With DFT (r2SCAN), we obtain for Li2TlInO4 (I-4m2, tetragonal) a magnetic moment per atom of 0.00 μB/atom.